r²SCAN with independent particles and HSE06's gap, at long wavelengths predicts that tetragonal Ba<sub>2</sub>SrSn<sub>2</sub>O<sub>7</sub> (barium strontium tin oxide) (space group I4/mmm, no. 139) has an independent-particle birefringence Δn in the long-wavelength limit of 0.021 and a static refractive index in the independent-particle approximation of 1.93.
DFT (r2SCAN) predicts that hexagonal intermetallic LaZnSn (space group P-6m2, no. 187) has a net magnetic moment μ of 0.00 μB/atom.
r²SCAN+rVV10 predicts that monoclinic ordered CsTe<sub>0.5</sub>Se<sub>1.5</sub> (space group Cm, no. 8) has a formation energy from the elements of -0.84 eV atom⁻¹.
r²SCAN+rVV10, for the best-conducting or the mean polarisation predicts that monoclinic Cs<sub>2</sub>Cu<sub>3</sub>Se<sub>3</sub> (cesium copper selenide) (space group Cm, no. 8) has an E<sub>pl</sub> of the lowest plasmon mode (best-conducting or average polarization) of 1.59 eV.
hybrid DFT (HSE06) predicts that rhombohedral Cu<sub>3</sub>ScSe<sub>3</sub> (copper scandium selenide) (space group R-3, no. 148) has a calculated bandgap of 1.79 eV.
r²SCAN+rVV10 gives cubic Na<sub>4</sub>Te<sub>3</sub> (sodium telluride) (space group I-43d, no. 220) a formation energy from the elements of -0.78 eV atom⁻¹.
r²SCAN+rVV10 gives defect chalcopyrite ZnGa<sub>2</sub>Te<sub>4</sub> a lowest optical phonon frequency at Γ of 61 cm^-1, a max. Gamma-point phonon frequency (incl. LO/TO splitting) of 226 cm^-1 and an inverse effective dielectric constant (1/ε<sub>∞</sub> − 1/ε_0) of 0.0241.
DFT (r2SCAN) gives tetragonal Cs<sub>2</sub>CaSnH<sub>6</sub> (cesium calcium tin hydride) (space group P4mm, no. 99) a volume per atom of 21.2 Å³ per atom.
DFT (r2SCAN) gives monoclinic Li<sub>4</sub>SrGe<sub>2</sub>O<sub>7</sub> (space group Cc, no. 9) a calculated bandgap of 4.53 eV.
r²SCAN+rVV10, from the Fermi surface gives trigonal Hf<sub>2</sub>CSb<sub>2</sub> (space group P-3m1, no. 164) an average Drude plasma frequency of 5.44 eV.
r²SCAN, from the optical spectrum gives MgAuGa4 (space group I4/mcm) a conduction-electron plasma energy of 5.20 eV.
hybrid DFT (HSE06) predicts that InSbO4 (space group Cmmm) has a net magnetic moment μ of 0.00 μB/atom.
DFT (r2SCAN) predicts that CaAgAsO4 (space group Cmcm) has a net magnetic moment μ of 0.00 μB/atom.
the Bethe-Salpeter equation (on r²SCAN's bands) predicts that tetragonal Cs<sub>4</sub>AgCl<sub>3</sub> (cesium silver chloride) (space group P4/mmm, no. 123) has a BSE-calculated electron–hole binding energy of the lowest-lying spin-singlet exciton of 0.775 eV, a first bright exciton energy above S<sub>1</sub> of 0.000 meV, a splitting between the lowest singlet and the first non-dark singlet of 0.000 meV, a total oscillator strength f<sub>tot</sub> of the first bright exciton of 1.53 per nm³, a lowest bright exciton oscillator strength for optimally polarised light of 4.6 per nm³ and a singlet–triplet exchange splitting of the lowest exciton of 497.2 meV.
DFT (PBEsol) gives cubic KB<sub>6</sub> (potassium boride) (space group Pm-3m, no. 221) a logarithmic average phonon frequency ω<sub>log</sub> of 67.7 meV and an electron–phonon coupling constant times mean square phonon energy of 1852 meV².
hybrid DFT (HSE06) gives CsPbAs (space group Imm2) a calculated bandgap of 0.76 eV.